Ti2RhSi2 in P4/mbm, neutral missing Rh atom (v_{Rh}), 30-atom cell, from the pure elements
functional: PET-OMat-S (machine-learned potential)
formation energy: 3.36 eV

In2PAs in P3m1, neutral P vacancy (site 3 of 4), 48-atom cell, from the pure elements
functional: GGA-PBEsol
remark: doubtful
formation energy: 2.39 eV